Calculated properties

- Hg3ZnSTe3 (space group R3m), +2.4% biaxial strain in the (11-20) plane, other dimensions held: Stillinger-Weber (force field) (remark: without LO-TO splitting) highest zone-center phonon frequency 365 cm-1